DFT results

stannite Cu2HgSnSe4 [I-42m]
functional: r2SCAN
wavelength of the reflectance dip: 440 nm
reflectance at the dip minimum: 25 %

Hf$_2$RuAu [P4/mmm]
functional: r2SCAN
wavelength of the reflectance dip: 420 nm
reflectance at the dip minimum: 38 %

Ba$_2$Pd$_3$AgGa$_4$ [P-4m2]
functional: r2SCAN
wavelength of the reflectance dip: 650 nm
reflectance at the dip minimum: 68 %

ZrRhZn [Cmcm]
functional: r2SCAN
wavelength of the reflectance dip: 500 nm
reflectance at the dip minimum: 42 %

Ba$_2$IrGa [R3m]
functional: r2SCAN+rVV10
wavelength of the reflectance dip: 420 nm
reflectance at the dip minimum: 41 %

Hf5TaRh4 [P4/mmm]
functional: r2SCAN
wavelength of the reflectance dip: 430 nm
reflectance at the dip minimum: 37 %

YAu$_4$In$_3$ [R-3m]
functional: r2SCAN
wavelength of the reflectance dip: 510 nm
reflectance at the dip minimum: 66 %

SrSi$_2$ (strontium disilicide) [P4$_3$32]
functional: r2SCAN
wavelength of the reflectance dip: 460 nm
reflectance at the dip minimum: 49 %

cubic BaFeO3 [Pm-3m]
functional: r2SCAN+U
wavelength of the reflectance dip: 560 nm
reflectance at the dip minimum: 23 %

Zr$_3$Ru$_4$Sb [R-3m]
functional: r2SCAN
wavelength of the reflectance dip: 620 nm
reflectance at the dip minimum: 49 %

La4AsS3 [I4/mmm]
functional: r2SCAN+rVV10
wavelength of the reflectance dip: 610 nm
reflectance at the dip minimum: 9 %

BaPd$_2$Bi [Pmmn]
functional: r2SCAN+rVV10
wavelength of the reflectance dip: 410 nm
reflectance at the dip minimum: 31 %

Sc$_2$Rh$_3$Al [Cmmm]
functional: r2SCAN
wavelength of the reflectance dip: 410 nm
reflectance at the dip minimum: 33 %

SrCu$_3$Sn$_2$ [C2/m]
functional: r2SCAN
wavelength of the reflectance dip: 410 nm
reflectance at the dip minimum: 45 %

Zr6Ge2Si [P-62m]
functional: r2SCAN
wavelength of the reflectance dip: 440 nm
reflectance at the dip minimum: 37 %

ScMgB$_4$ [P6/mmm]
functional: r2SCAN
wavelength of the reflectance dip: 420 nm
reflectance at the dip minimum: 28 %